First-principles data

Pd, Ag on a lattice site, 1 in 27 / GGA-PBE (remark: doubtful) / density of electronic states g(E) within roughly 0.4 eV on either side of the Fermi level: 1.563 states/eV per atom